Calculated properties

When Hg₅ZnS₂Te₄ [P3m1, #156] (+2% strain applied along the [11̄00] axis) is calculated with PBEsol, the atomic volume is 30.5 Å^3/atom.
We ran r2SCAN on SnCl3Br [Pmn21] (at 1 GPa) and found that its hole eff. mass (directional harmonic avg.) is 1.911 m_0.
When CdPtPd₂ [P4/mmm, #123] is calculated with HSE06, the atomic volume is 15.9 Å^3/atom.
When SrSnF₆ [R3̄, #148] is calculated with HSE06, the computed band gap is 7.97 eV.